{"formula": "rhombohedral MgSiN2", "sg": "No. 160", "xc": "DFT-PBE", "volume [Å³/atom]": 11}
{"formula": "LiNbO2", "sg": "P63/mmc", "case": "neutral Nb vacancy, 32-atom cell, from the pure elements", "xc": "DFT (LDA)", "remark": "doubtful", "formation energy [eV]": 4.3}
{"formula": "Sn2SeTe", "sg": "R-3m", "case": "(11-20) surface, 4.3 Å film", "xc": "DFT (LDA)", "calculated band gap [eV]": 1.0}
{"formula": "MgLaHg2", "sg": "Fm-3m", "case": "(110) surface, 10.5 Å film", "xc": "DFT-PBE", "surface energy [J/m2]": 0.7}
{"formula": "Si3CGe2", "sg": "Cm", "case": "P substituting for C (site 1 of 2), 1 in 6", "xc": "GFN1-xTB (tight binding)", "density of states within about 0.4 eV of the Fermi level [states/eV per atom]": 0.143}
{"formula": "tetragonal barium titanium zirconium oxide (Ba2TiZrO6)", "sg": "No. 123", "xc": "DFT (r2SCAN)", "remark": "doubtful", "mean electron effective mass [m_e]": 0.77}
{"formula": "trigonal gallium aluminum nitride (GaAlN2)", "sg": "No. 156", "case": "(11-20) surface plane, slab thickness = 4.8 Å", "xc": "SevenNet-l3i5 (machine-learned potential)", "surface energy [J/m2]": 2.0}
{"formula": "monoclinic MoGeSi", "sg": "No. 11", "xc": "PET-OMat-S (machine-learned potential)", "volume [Å³/atom]": 15}
{"formula": "trigonal indium gallium nitride (InGa5N6)", "sg": "No. 156", "case": "carbon-on-nitrogen substitution (site 1 of 6), 1 out of 18", "xc": "DFT (r2SCAN)", "substitution energy [eV]": 3.5}
{"formula": "tetragonal Rb2BrI", "sg": "No. 123", "xc": "PET-OMat-S (machine-learned potential)", "volume [Å³/atom]": 41}
{"formula": "ZrTaSnSe2S4", "case": "nanosheet", "xc": "DFT-PBE", "work function [eV]": 5.5}
{"formula": "tetragonal Zr3Ag3Sn2 intermetallic", "sg": "No. 99", "xc": "PET-OMat-S (machine-learned potential)", "bulk modulus [GPa]": 90}
{"formula": "MgCdS2", "case": "(11-20) film, about 8 Å thick ({110} on the underlying cubic axes), with Se for the outermost S", "xc": "HSE06@PBE", "electron affinity [eV]": 3.6}
{"formula": "trigonal Al6As2PSb3", "sg": "No. 157", "case": "gallium-on-aluminum substitution (next to 1 As and 3 Sb), 1 out of 18", "xc": "HSE06@PBE", "calculated widest gap near the Fermi level [eV]": 1.040, "calculated gap between filled and empty levels [eV]": 1.040}
{"formula": "monoclinic scandium gallium aluminum sulfide (Sc2GaAlS6)", "sg": "No. 8", "xc": "DFT-PBEsol", "mean distance from Sc to its 5 nearest neighbours [Å]": 2.542}
{"formula": "orthorhombic hafnium titanium telluride (HfTiTe10)", "sg": "No. 38", "case": "nanosheet, 2L", "xc": "DFT-PBE", "calculated band gap [eV]": 0.0}